crystal	space group	system	method	remark	E$_{form}$ [eV]
GaB$_5$As$_6$	#8	neutral B vacancy (site 3 of 5), relative to the pure elements, supercell of 36 atoms	PBEsol+D3	doubtful: it includes the strain energy of another functional's geometry	1.0
ordered W$_{0.5}$Mo$_{0.5}$S$_2$	#160	neutral S vacancy (site 4 of 4), relative to the pure elements, supercell of 24 atoms	r²SCAN+rVV10	doubtful: it includes the strain energy of another functional's geometry	3.2